Task: estimate the LAK on r2SCAN geometries result for an O atom (bonded to 1 In and 2 Ga; 2.91 Å from the defect) at an O vacancy (charge +2; the missing O was bonded to 2 In and 1 Ga; nearest metals In at 2.3 Å, Ga at 2.9 Å, In at 3.0 Å, Ga at 3.7 Å and Ga at 3.8 Å) in InGaZnO4 in the amorphous state (remark: such values missed their lab check; a learned potential made the glass).
Answer: quadrupole coupling C_Q of ¹⁷O 5.69 MHz